a free-standing (010) film of 2 cation layers cut from polar orthorhombic (Pca21) Hf0.5Zr0.5O2, polar axis c, Hf and Zr in alternate planes, bare by PBEsol on r2SCAN+rVV10 geometries (remark: not checked against measurements; it may have no barrier to the lower form; only metastable) → surface energy γ (mean of both faces) 1.65 J m⁻²
free-standing (001) slab of tetragonal (P42/nmc) HfO2 with 6 cation layers, indexed on a 3.6 × 3.6 × 5.2 Å cell, with 1 × (O replaced by 2 Cl) on each face per 25 Å² cell by one-shot HSE06 on r2SCAN+rVV10 orbitals and geometries (remark: not checked against measurements; it may have no barrier to the lower form; only metastable) → surface energy γ (mean of both faces, relative to the crystal and free HCl and H2O at 0 K) 1.37 J m⁻², energy measured from bulk monoclinic (P21/c) and reservoirs of free HCl and H2O at 0 K 517.2 meV per cation
free-standing GeO2 in the rutile structure (P42/mnm, (110) slab, thickness = 4 cation layers), 2×1 cell, with 2 NH3 taken up on each face per 36 Å² cell by PBEsol on r2SCAN+rVV10 geometries (remark: not checked against measurements) → surface energy γ (mean of both faces, relative to the crystal and free NH3 at 0 K) -0.21 J m⁻², excess energy over bulk rutile (space group P42/mnm) and isolated NH3 at 0 K -60.0 meV per cation, E_ads per NH3 on the clean slab (negative if exothermic) -1.356 eV
freestanding ZrO2 membrane with (010) faces and 2 cation layers, derived from the polar oIII polymorph (Pca2_1), polar axis c, with 2 H2O taken up on each face per 27 Å² cell by one-shot HSE06 on r2SCAN+rVV10 orbitals and geometries (remark: the same calculation in r2SCAN+rVV10 missed its lab check) → surface energy γ (mean of both faces, relative to the crystal and free H2O at 0 K) -0.05 J m⁻²